When Sb₄SSe₃Te₂ (R3m, No. 160) (-3% equibiaxial strain in (0001)) is calculated with r2SCAN+rVV10, the CBM effective mass is 0.26 m_0. When BaSnSb₂O₈ (C2/m, No. 12) is calculated with DFT-r2SCAN, the CBM effective mass is 0.41 m_0. When K₂AgCoCl₆ (P3̄m1, No. 164) is calculated with WC, the CBM effective mass is 1.63 m_0. When HfSSe (C2/m, No. 12) is calculated with mBEEF, the CBM effective mass is 0.58 m_0. When CO2 (Pbcn) (at 4 GPa) is calculated with HLE17 (remark: doubtful), the CBM effective mass is 2.89 m_0. We ran DFT-PBEsol on LaLiCdAs₂ (P3m1, No. 156) (+1.5% equibiaxial strain in (0001)) (remark: doubtful) and found that its CBM effective mass is 0.19 m_0. We ran DFT-PBEsol on Ta2NbSbO10 (Cm) (remark: doubtful) and found that its CBM effective mass is 0.70 m_0. We ran HSEsol on Ne (neon) (Im3̄m, No. 229) and found that its CBM effective mass is 0.77 m_0. As measured, Ne (solid, Fm-3m) has an electron mass of 0.5 m_e (from Wannier series of methyl iodide impurity, impurity absorption spectra).